First-principles data

HSE06 predicts that C21H14O2S [P21] has a theoretical least direct gap of 1.82 eV and a theoretical band gap with spin-orbit coupling of 1.76 eV.
HSE06 gives RbMgBr3 [P63/mmc] a theoretical least direct gap of 5.23 eV and a theoretical band gap with spin-orbit coupling of 5.20 eV.
HSE06 gives Rb2MnV2O7 [P42/mnm] a theoretical least direct gap of 3.77 eV.
r²SCAN+rVV10 predicts that LaSCl [P21/c] has a theoretical least direct gap of 3.34 eV.
HSE06 predicts that LiCuThS3 [Cmcm] has a theoretical least direct gap of 2.76 eV, a theoretical band gap with spin-orbit coupling of 2.59 eV and a theoretical least direct gap with spin-orbit coupling of 2.76 eV.
HSE06 predicts that Eu2Cu(SO4)2(OH)4 [P21/c] has a theoretical least direct gap of 1.46 eV.
HSE06 predicts that Sm2SiO4Te [Pbcm] (remark: 4f levels left out) has a theoretical least direct gap of 2.80 eV, a theoretical band gap with spin-orbit coupling of 2.72 eV and a theoretical least direct gap with spin-orbit coupling of 2.72 eV.
HSE06 predicts that CdI2-type VCl2 [P-3m1] has a theoretical least direct gap of 4.33 eV.